Simulation summary

When gaseous AlH2(OH)⁻ (doublet, anion of: dihydrido(hydroxo)aluminium) is calculated with ωB97X-D3(BJ) (remark: the ion is at best metastable), the length of the shortest bond between central Al and ligand H is 1.629 Å, the longest Al(center)–H(ligand) distance is 1.641 Å, the aluminum–oxygen distance is 1.780 Å, the bond angle ∠(H–Al–H) is 112 degrees, the minimum bond angle θ(H–Al–O) is 109 degrees and the widest H–Al–O angle is 112 degrees.
We ran ωB97X-D3(BJ) on gaseous AlH3(NCMe)⁺ (doublet, cation of: (acetonitrile)trihydridoaluminium) and found that its length of the shortest bond between central Al and ligand H is 1.548 Å, its longest Al(center)–H(ligand) distance is 1.667 Å, its aluminum–nitrogen distance is 1.915 Å, its narrowest H–Al–H angle is 54 degrees, its maximum bond angle θ(H-Al-H) is 132 degrees and its minimum bond angle θ(H–Al–N) is 105 degrees.
We ran ωB97X-D3(BJ) on gaseous AlH3(AsH3)⁻ (doublet, in loosely held pieces, anion of: (arsine)trihydridoaluminium) and found that its shortest aluminum–hydrogen distance is 1.631 Å and its aluminum–arsenic distance is 3.668 Å.
We ran ωB97X-D3(BJ) on gaseous AlH3(thf)⁻ (doublet, in loosely held pieces, anion of: trihydrido(tetrahydrofuran)aluminium) (remark: the ion is at best metastable) and found that its shortest aluminum–hydrogen distance is 1.639 Å and its aluminum–oxygen distance is 4.988 Å.
We ran ωB97X-D3(BJ) on gaseous AlH3(thf)⁺ (doublet, cation of: trihydrido(tetrahydrofuran)aluminium) and found that its length of the shortest bond between central Al and ligand H is 1.553 Å, its longest Al(center)–H(ligand) distance is 1.675 Å, its aluminum–oxygen distance is 1.814 Å, its narrowest H–Al–H angle is 56 degrees, its maximum bond angle θ(H-Al-H) is 132 degrees and its minimum bond angle θ(H–Al–O) is 106 degrees.
We ran PBE0-D3(BJ) on gaseous [AlH2Br]2 and found that its smallest Al-H interatomic distance, central atom to ligand is 1.571 Å, its r$_{max}$(Al–H), central atom to ligand is 1.731 Å, its smallest Al-Br interatomic distance, central atom to ligand is 2.250 Å, its r$_{max}$(Al–Br), central atom to ligand is 2.465 Å, its intrinsic atomic orbital (IAO) charge of the central Al atom is 0.66 e and its net Bader charge on the Al center is 2.25 e.